Relaxed structures from a DFT study of the ligand transfer O* + WOF4 → O-WOF3* + F*, which hands F to a top Mo atom (originally bonded to 6 O) on bare α-MoO3(010)

They can include metastable forms and reference structures, such as a clean host or a free molecule. Learned potentials proposed many of the starting structures, and made any amorphous part.

A slab (F4Mo18O55W), relaxed in r2SCAN+rVV10 with the first 27 atoms held:
78
Lattice="11.0355 0 0 0 11.7096 0 0 0 22.5" pbc="T T F"
O 2.753 3.767 6
O 6.432 3.767 6
O 10.111 3.767 6
O 2.753 7.671 6
O 6.432 7.671 6
O 10.111 7.671 6
O 2.753 11.574 6
O 6.432 11.574 6
O 10.111 11.574 6
Mo 2.754 3.602 7.657
Mo 6.432 3.602 7.657
Mo 10.111 3.602 7.657
Mo 2.754 7.505 7.657
Mo 6.432 7.505 7.657
Mo 10.111 7.505 7.657
Mo 2.754 11.409 7.657
Mo 6.432 11.409 7.657
Mo 10.111 11.409 7.657
O 2.754 1.868 7.876
O 6.432 1.868 7.876
O 10.111 1.868 7.876
O 2.754 5.771 7.876
O 6.432 5.771 7.876
O 10.111 5.771 7.876
O 2.754 9.674 7.876
O 6.432 9.674 7.876
O 10.111 9.674 7.876
O 0.914 3.897 8.17
O 4.593 3.895 8.178
O 8.271 3.895 8.178
O 0.915 7.809 8.187
O 4.592 7.8 8.177
O 8.271 7.8 8.176
O 0.915 11.694 8.213
O 4.589 11.697 8.178
O 8.275 11.697 8.176
O 2.756 3.885 10.031
O 6.432 3.884 10.044
O 10.108 3.885 10.031
O 2.756 7.799 10.039
O 6.432 7.8 10.046
O 10.108 7.798 10.035
O 2.744 11.695 10.058
O 6.433 11.697 10.056
O 10.12 11.697 10.054
O 0.914 2.017 10.228
O 4.588 2.006 10.307
O 8.276 2.006 10.308
O 0.915 5.911 10.256
O 4.593 5.918 10.311
O 8.271 5.919 10.312
O 4.591 9.829 10.324
O 8.275 9.83 10.319
O 0.911 9.826 10.426
Mo 0.914 0.303 10.531
Mo 0.914 4.189 10.535
Mo 4.596 0.275 10.583
Mo 8.269 0.275 10.581
Mo 4.593 4.184 10.561
Mo 8.271 4.184 10.56
Mo 0.913 8.075 10.568
Mo 4.59 8.091 10.571
Mo 8.273 8.092 10.568
O 8.268 0.149 12.239
O 4.606 0.153 12.241
O 0.915 0.269 12.223
O 0.914 4.039 12.194
O 4.587 4.033 12.218
O 8.277 4.032 12.218
O 0.91 7.784 12.203
O 4.598 7.934 12.226
O 8.272 7.94 12.224
F 2.287 9.928 13.185
F 10.736 9.918 13.351
W 1.053 10.785 14.304
F 2.353 0.364 14.574
F 10.828 0.351 14.75
O 1.15 9.859 15.698

A slab (F4Mo18O55W), relaxed in r2SCAN+rVV10 with the first 27 atoms held:
78
Lattice="11.0355 0 0 0 11.7096 0 0 0 22.5" pbc="T T F"
O 2.753 3.767 6
O 6.432 3.767 6
O 10.111 3.767 6
O 2.753 7.671 6
O 6.432 7.671 6
O 10.111 7.671 6
O 2.753 11.574 6
O 6.432 11.574 6
O 10.111 11.574 6
Mo 2.754 3.602 7.657
Mo 6.432 3.602 7.657
Mo 10.111 3.602 7.657
Mo 2.754 7.505 7.657
Mo 6.432 7.505 7.657
Mo 10.111 7.505 7.657
Mo 2.754 11.409 7.657
Mo 6.432 11.409 7.657
Mo 10.111 11.409 7.657
O 2.754 1.868 7.876
O 6.432 1.868 7.876
O 10.111 1.868 7.876
O 2.754 5.771 7.876
O 6.432 5.771 7.876
O 10.111 5.771 7.876
O 2.754 9.674 7.876
O 6.432 9.674 7.876
O 10.111 9.674 7.876
O 0.914 0.005 8.21
O 0.914 3.882 8.18
O 4.592 3.892 8.181
O 8.273 3.892 8.181
O 0.914 7.804 8.165
O 4.594 7.8 8.178
O 8.27 7.8 8.178
O 4.59 11.7 8.177
O 8.274 11.7 8.177
O 6.432 3.883 10.049
O 2.759 7.792 10.037
O 6.432 7.793 10.043
O 10.105 7.792 10.037
O 2.748 11.696 10.034
O 10.116 11.694 10.032
O 2.745 3.887 10.059
O 10.119 3.889 10.059
O 6.432 11.702 10.052
O 0.915 5.945 10.222
O 4.587 2.012 10.318
O 8.279 2.012 10.316
O 4.591 5.914 10.31
O 8.272 5.915 10.312
O 0.914 9.807 10.255
O 4.591 9.824 10.31
O 8.273 9.824 10.31
O 0.912 1.993 10.421
Mo 0.913 0.258 10.532
Mo 0.914 8.08 10.547
Mo 4.592 0.278 10.572
Mo 8.271 0.278 10.57
Mo 0.915 4.229 10.569
Mo 4.593 4.181 10.575
Mo 8.271 4.181 10.574
Mo 4.593 8.088 10.562
Mo 8.271 8.088 10.563
O 4.591 0.129 12.228
O 8.279 0.13 12.227
O 4.609 4.048 12.233
O 8.258 4.045 12.232
O 0.914 4.218 12.229
O 4.59 7.94 12.22
O 8.273 7.941 12.221
O 0.914 7.951 12.207
O 0.914 11.683 12.203
F 2.26 2.034 13.167
F 10.711 2.042 13.284
W 1.011 1.189 14.277
F 2.308 11.618 14.59
F 10.777 11.629 14.716
O 1.081 2.135 15.659

A slab (F4Mo18O55W), relaxed in r2SCAN+rVV10 with the first 27 atoms held:
78
Lattice="11.0355 0 0 0 11.7096 0 0 0 22.5" pbc="T T F"
O 2.753 3.767 6
O 6.432 3.767 6
O 10.111 3.767 6
O 2.753 7.671 6
O 6.432 7.671 6
O 10.111 7.671 6
O 2.753 11.574 6
O 6.432 11.574 6
O 10.111 11.574 6
Mo 2.754 3.602 7.657
Mo 6.432 3.602 7.657
Mo 10.111 3.602 7.657
Mo 2.754 7.505 7.657
Mo 6.432 7.505 7.657
Mo 10.111 7.505 7.657
Mo 2.754 11.409 7.657
Mo 6.432 11.409 7.657
Mo 10.111 11.409 7.657
O 2.754 1.868 7.876
O 6.432 1.868 7.876
O 10.111 1.868 7.876
O 2.754 5.771 7.876
O 6.432 5.771 7.876
O 10.111 5.771 7.876
O 2.754 9.674 7.876
O 6.432 9.674 7.876
O 10.111 9.674 7.876
O 0.914 3.891 8.18
O 4.593 3.895 8.179
O 8.272 3.895 8.18
O 0.914 7.801 8.177
O 4.593 7.799 8.179
O 8.271 7.799 8.179
O 0.914 11.704 8.211
O 4.587 11.699 8.176
O 8.277 11.699 8.174
O 2.751 3.888 10.041
O 6.432 3.886 10.047
O 10.113 3.888 10.042
O 2.755 7.795 10.046
O 10.109 7.795 10.048
O 6.432 11.699 10.019
O 6.432 7.794 10.051
O 2.747 11.694 10.065
O 10.116 11.694 10.065
O 0.914 2.001 10.322
O 4.588 2.012 10.306
O 8.276 2.012 10.308
O 0.914 5.927 10.289
O 4.592 5.917 10.314
O 8.272 5.918 10.315
O 0.914 9.821 10.329
O 4.592 9.824 10.311
O 8.272 9.825 10.313
Mo 0.913 0.273 10.555
Mo 4.6 0.278 10.565
Mo 8.261 0.278 10.568
Mo 0.914 4.197 10.557
Mo 4.592 4.182 10.565
Mo 8.271 4.183 10.566
Mo 0.914 8.082 10.57
Mo 4.592 8.089 10.569
Mo 8.271 8.089 10.571
O 0.913 0.122 12.238
O 4.654 0.139 12.22
O 8.208 0.138 12.223
O 4.59 4.034 12.223
O 8.273 4.034 12.223
O 0.914 4.064 12.214
O 0.915 7.913 12.224
O 4.59 7.945 12.227
O 8.271 7.946 12.228
F 2.725 0.099 14.302
F 10.142 0.13 14.31
F 0.932 1.924 14.306
F 0.9 10.015 14.304
W 0.917 0.114 14.717
O 0.92 0.113 16.393

A slab (F4Mo18O55W), relaxed in r2SCAN+rVV10 with the first 27 atoms held:
78
Lattice="11.0355 0 0 0 11.7096 0 0 0 22.5" pbc="T T F"
O 2.753 3.767 6
O 6.432 3.767 6
O 10.111 3.767 6
O 2.753 7.671 6
O 6.432 7.671 6
O 10.111 7.671 6
O 2.753 11.574 6
O 6.432 11.574 6
O 10.111 11.574 6
Mo 2.754 3.602 7.657
Mo 6.432 3.602 7.657
Mo 10.111 3.602 7.657
Mo 2.754 7.505 7.657
Mo 6.432 7.505 7.657
Mo 10.111 7.505 7.657
Mo 2.754 11.409 7.657
Mo 6.432 11.409 7.657
Mo 10.111 11.409 7.657
O 2.754 1.868 7.876
O 6.432 1.868 7.876
O 10.111 1.868 7.876
O 2.754 5.771 7.876
O 6.432 5.771 7.876
O 10.111 5.771 7.876
O 2.754 9.674 7.876
O 6.432 9.674 7.876
O 10.111 9.674 7.876
O 0.919 11.676 8.058
O 4.61 0.029 8.222
O 8.261 0.011 8.191
O 0.914 3.877 8.206
O 4.593 3.891 8.193
O 8.271 3.892 8.188
O 0.914 7.813 8.203
O 4.588 7.793 8.186
O 8.27 7.791 8.18
O 6.434 11.698 9.868
O 2.744 3.861 10.039
O 10.124 7.832 10.042
O 2.869 11.689 9.979
O 10.021 11.662 10.031
O 10.123 3.847 10.056
O 6.428 3.944 10.053
O 6.428 7.738 10.065
O 2.715 7.887 10.058
O 4.629 2.022 10.328
O 8.236 2.027 10.323
O 0.916 5.918 10.323
O 4.529 5.939 10.294
O 8.322 5.919 10.297
O 4.66 9.806 10.29
O 8.221 9.797 10.304
Mo 4.542 0.29 10.399
Mo 8.202 0.291 10.482
O 0.964 1.853 10.561
Mo 0.914 4.2 10.57
Mo 4.577 4.208 10.551
Mo 8.278 4.189 10.566
Mo 4.589 8.087 10.57
Mo 8.262 8.074 10.571
Mo 0.895 8.178 10.593
O 0.822 9.946 10.576
Mo 0.573 0.294 11.216
O 7.851 0.069 12.141
O 4.882 0.042 12.152
O 0.923 4.056 12.231
O 4.558 4.057 12.209
O 8.281 4.053 12.225
O 0.889 7.856 12.225
O 8.296 7.938 12.231
O 4.553 7.951 12.23
F 1.974 11.499 12.336
O 10.583 0.635 12.484
F 6.26 1.88 13.314
F 6.307 9.986 13.418
W 6.07 0.084 13.737
F 7.551 0.144 14.821
O 4.855 0.102 14.892

A slab (F4Mo18O55W), relaxed in r2SCAN+rVV10 with the first 27 atoms held:
78
Lattice="11.0355 0 0 0 11.7096 0 0 0 22.5" pbc="T T F"
O 2.753 3.767 6
O 6.432 3.767 6
O 10.111 3.767 6
O 2.753 7.671 6
O 6.432 7.671 6
O 10.111 7.671 6
O 2.753 11.574 6
O 6.432 11.574 6
O 10.111 11.574 6
Mo 2.754 3.602 7.657
Mo 6.432 3.602 7.657
Mo 10.111 3.602 7.657
Mo 2.754 7.505 7.657
Mo 6.432 7.505 7.657
Mo 10.111 7.505 7.657
Mo 2.754 11.409 7.657
Mo 6.432 11.409 7.657
Mo 10.111 11.409 7.657
O 2.754 1.868 7.876
O 6.432 1.868 7.876
O 10.111 1.868 7.876
O 2.754 5.771 7.876
O 6.432 5.771 7.876
O 10.111 5.771 7.876
O 2.754 9.674 7.876
O 6.432 9.674 7.876
O 10.111 9.674 7.876
O 0.918 11.673 8.061
O 8.263 0.007 8.198
O 0.914 3.877 8.202
O 4.594 3.862 8.192
O 8.271 3.892 8.189
O 0.917 7.811 8.203
O 4.589 7.764 8.208
O 8.268 7.79 8.182
O 4.609 11.657 8.237
O 6.435 11.702 9.876
O 10.126 7.828 10.033
O 10.021 11.65 10.047
O 2.868 11.676 9.993
O 2.733 3.831 10.055
O 10.124 3.84 10.051
O 6.435 3.924 10.072
O 6.424 7.718 10.084
O 2.723 7.861 10.07
O 4.645 1.902 10.308
O 8.247 2.023 10.329
O 4.525 5.786 10.323
O 0.92 5.915 10.326
O 8.328 5.919 10.299
O 8.217 9.79 10.309
O 4.662 9.699 10.357
Mo 4.543 11.434 10.435
Mo 8.198 0.29 10.489
O 0.962 1.846 10.583
Mo 4.582 3.627 10.586
Mo 0.91 4.199 10.58
Mo 8.276 4.191 10.571
Mo 4.571 7.518 10.585
Mo 8.262 8.07 10.579
Mo 0.894 8.174 10.596
O 0.829 9.938 10.568
Mo 0.566 0.288 11.23
O 7.848 0.063 12.147
O 4.552 3.773 12.244
O 0.908 4.064 12.242
O 8.284 4.053 12.23
O 4.545 7.672 12.242
O 0.877 7.854 12.227
O 8.32 7.924 12.236
O 4.878 11.702 12.185
F 1.962 11.463 12.347
O 10.581 0.63 12.502
F 6.308 9.835 13.218
F 6.273 1.716 13.542
W 6.088 11.598 13.753
F 7.584 11.498 14.813
O 4.889 11.484 14.919

A slab (F4Mo18O55W), relaxed in r2SCAN+rVV10 with the first 27 atoms held:
78
Lattice="11.0355 0 0 0 11.7096 0 0 0 22.5" pbc="T T F"
O 2.753 3.767 6
O 6.432 3.767 6
O 10.111 3.767 6
O 2.753 7.671 6
O 6.432 7.671 6
O 10.111 7.671 6
O 2.753 11.574 6
O 6.432 11.574 6
O 10.111 11.574 6
Mo 2.754 3.602 7.657
Mo 6.432 3.602 7.657
Mo 10.111 3.602 7.657
Mo 2.754 7.505 7.657
Mo 6.432 7.505 7.657
Mo 10.111 7.505 7.657
Mo 2.754 11.409 7.657
Mo 6.432 11.409 7.657
Mo 10.111 11.409 7.657
O 2.754 1.868 7.876
O 6.432 1.868 7.876
O 10.111 1.868 7.876
O 2.754 5.771 7.876
O 6.432 5.771 7.876
O 10.111 5.771 7.876
O 2.754 9.674 7.876
O 6.432 9.674 7.876
O 10.111 9.674 7.876
O 4.595 0.006 8.176
O 0.918 3.897 8.203
O 4.594 3.894 8.18
O 8.275 3.891 8.18
O 0.915 7.798 8.191
O 4.59 7.795 8.177
O 8.274 7.794 8.179
O 0.91 11.706 8.215
O 8.264 11.707 8.162
O 2.784 0.005 9.934
O 2.758 3.911 10.042
O 6.444 3.908 10.047
O 10.135 3.851 10.032
O 6.435 7.762 10.035
O 10.123 7.82 10.042
O 10.068 11.636 9.965
O 6.409 11.704 9.989
O 2.738 7.823 10.051
O 1.055 1.905 10.248
O 4.602 2.033 10.315
O 8.27 2.012 10.33
O 4.582 5.93 10.294
O 8.316 5.904 10.298
O 4.619 9.809 10.278
O 8.243 9.807 10.303
O 0.905 9.893 10.303
O 0.909 5.948 10.388
Mo 4.524 0.294 10.47
Mo 0.922 4.211 10.539
Mo 8.221 0.275 10.561
Mo 4.603 4.198 10.564
Mo 8.287 4.171 10.565
Mo 0.91 8.145 10.557
Mo 4.596 8.086 10.559
Mo 8.263 8.077 10.557
Mo 0.793 0.273 10.696
F 10.645 0.87 12.054
O 4.41 0.082 12.16
O 8.088 0.082 12.207
O 0.894 3.958 12.184
O 8.288 4.045 12.224
O 4.627 4.073 12.223
O 8.267 7.928 12.216
O 0.901 8.02 12.216
O 4.605 7.956 12.219
O 1.724 11.551 12.203
F 2.798 1.991 13.097
W 2.728 0.274 13.821
F 3.095 10.174 13.912
O 1.468 0.429 14.918
F 4.191 0.671 14.863

A slab (F4Mo18O55W), relaxed in r2SCAN+rVV10 with the first 27 atoms held:
78
Lattice="11.0355 0 0 0 11.7096 0 0 0 22.5" pbc="T T F"
O 2.753 3.767 6
O 6.432 3.767 6
O 10.111 3.767 6
O 2.753 7.671 6
O 6.432 7.671 6
O 10.111 7.671 6
O 2.753 11.574 6
O 6.432 11.574 6
O 10.111 11.574 6
Mo 2.754 3.602 7.657
Mo 6.432 3.602 7.657
Mo 10.111 3.602 7.657
Mo 2.754 7.505 7.657
Mo 6.432 7.505 7.657
Mo 10.111 7.505 7.657
Mo 2.754 11.409 7.657
Mo 6.432 11.409 7.657
Mo 10.111 11.409 7.657
O 2.754 1.868 7.876
O 6.432 1.868 7.876
O 10.111 1.868 7.876
O 2.754 5.771 7.876
O 6.432 5.771 7.876
O 10.111 5.771 7.876
O 2.754 9.674 7.876
O 6.432 9.674 7.876
O 10.111 9.674 7.876
O 8.27 0.005 8.175
O 0.911 3.897 8.205
O 4.589 3.892 8.178
O 8.271 3.894 8.18
O 0.914 7.799 8.19
O 4.591 7.794 8.182
O 8.273 7.795 8.178
O 0.919 11.706 8.217
O 4.6 11.707 8.162
O 10.08 0.005 9.934
O 2.731 3.851 10.029
O 6.42 3.909 10.045
O 10.105 3.912 10.042
O 2.741 7.82 10.04
O 6.427 7.763 10.046
O 10.125 7.823 10.049
O 2.797 11.637 9.963
O 6.456 11.704 9.989
O 0.774 1.906 10.246
O 4.595 2.013 10.328
O 8.262 2.033 10.315
O 4.548 5.905 10.301
O 8.283 5.931 10.294
O 4.619 9.808 10.306
O 8.246 9.809 10.279
O 0.925 9.892 10.303
O 0.92 5.949 10.382
Mo 8.34 0.294 10.47
Mo 0.906 4.212 10.534
Mo 4.644 0.275 10.561
Mo 4.576 4.172 10.565
Mo 8.261 4.199 10.563
Mo 0.917 8.144 10.555
Mo 4.597 8.078 10.561
Mo 8.268 8.087 10.562
Mo 1.035 0.275 10.693
F 2.218 0.873 12.051
O 4.776 0.085 12.207
O 8.455 0.082 12.161
O 0.94 3.961 12.179
O 4.575 4.043 12.224
O 8.233 4.076 12.222
O 4.587 7.93 12.22
O 0.926 8.018 12.214
O 8.267 7.959 12.222
O 0.105 11.552 12.202
F 10.068 2.011 13.047
W 10.143 0.312 13.813
F 9.776 10.215 13.95
F 8.682 0.735 14.848
O 0.37 0.495 14.902
